| compound | symmetry | case | method | result |
|---|---|---|---|---|
| HfTi3O8 | Immm | (001) biaxial strain, ε = +1.5% | PET-OMat-S (machine-learned potential) | average volume per atom 11.5 Å^3/atom |
| GeBiInTe4 | - | free-standing 2D crystal | HSE | theoretical band gap 0.31 eV |
| TaTi3O8 | C222 | - | GGA-PBE | largest local spin magnetic moment μ_spin 0.127 Bohr magnetons |
| CaYbMg4Bi4 | C2/m | - | SevenNet-0 (machine-learned potential) | lowest optical-branch frequency at the BZ center (negative for an imaginary mode) 27.31 1/cm |
| MnCoPt2 | Pmmm | [100] axis strained uniaxially by -3.6% | LDA | total magnetic moment per atom 0.00 μB/atom |
| PdCuPtSn | F-43m | constrained to the AgCuPtSn lattice | rSCAN | density of states within about 0.2 eV of the Fermi energy 0.406 states/eV per atom; mean Fermi velocity ⟨v_F⟩ 8.737 10⁵ m/s |
| alpha-tin monoxide | - | (001) biaxial strain, ε = -0.75% | PBE+D3 | total energy per atom referenced to zero strain 1.051 meV per atom; average of the two in-plane principal stresses (tension taken as positive) -1.182 GPa |
| RbNb2O5 | Cmmm | (001) biaxial strain, ε = -0.75% | GGA-PBEsol | average volume per atom 12.4 Å^3/atom |